Computed values

We ran DFT (PBEsol) on InGa<sub>2</sub>N<sub>3</sub> (Imm2) (+2% biaxial strain in (100), no Poisson relaxation) and found that its ⟨d<sub>NN</sub>⟩ is 2.007 angstrom, its shortest In–neighbor distance in the first coordination shell is 2.149 angstrom and its longest In–neighbour distance in the first coordination sphere is 2.188 angstrom.
When zinc-blende AlAs (+1.5% biaxial strain in (110), no Poisson relaxation) is calculated with r2SCAN meta-GGA, the ⟨d<sub>NN</sub>⟩ is 2.477 angstrom, the shortest Al–neighbor distance in the first coordination shell is 2.477 angstrom and the longest Al–neighbour distance in the first coordination sphere is 2.489 angstrom.